1. HfPdNiAl (P63mc, hexagonal): OFR2 density of states within about 0.2 eV of the Fermi level 0.584 states/eV per atom
2. CsKPdH4(100) slab (I-4m2, tetragonal), t_film = 9.1 Å: AM05 electron affinity 1.32 eV
3. InAl2P2Sb (P3m1, trigonal): PBEsol density of states within about 0.4 eV of the Fermi level 0.168 states/eV per atom
4. BaTiP2O8 (P-3, trigonal): LDA formation energy -3.09 eV/atom
5. Ge3Si2C3 (Fmm2, orthorhombic), neutral carbon-on-germanium antisite (C_Ge) (next to 2 Ge and 2 Si), 40-atom supercell, elemental reference states: PBEsol formation energy -0.98 eV
6. V4Pd(100) slab (Fmmm, orthorhombic), t_film = 10.7 Å: HSEsol work function 3.95 eV
7. rock-salt ZnO, substitutional vanadium impurity at the zinc site, with 3.7% vanadium: HSE06 (remark: doubtful: the cell may not be fully relaxed) calculated widest gap near the Fermi level 2.178 eV, calculated gap between filled and empty levels 0.573 eV; vs measured: undoped ZnO (hexagonal): band gap = 3.2 eV (300 K, direct)
8. Ta3V2N5 (P-6m2, hexagonal), substitutional carbon impurity at the nitrogen site (C_N) (site 1 of 3), on 1 of 20 sublattice sites: HSE06 density of states within about 0.4 eV of the Fermi level 0.149 states/eV per atom
9. Sn3AsTe2(001) slab (C2/m, monoclinic), t_film = 6.6 Å: r2SCAN mean distance to the nearest neighbour 2.957 Å, distance between the film's outermost nuclei 4.422 Å, shortest distance between two atoms 2.851 Å
10. Hg3STe2(010) slab (Cmc21, orthorhombic), t_film = 11.5 Å: r2SCAN surface energy 0.14 J/m2
11. Pt2Ni2CuRu3 (I4mm): MACE-MPA-0 (machine-learned potential) volume 13.4 Å³/atom
12. NbV3O10 (P1, triclinic): PBEsol (remark: doubtful: it relaxed to a cell whose proportions differ from the given one's by over 8%) mean electron effective mass 1.67 m_e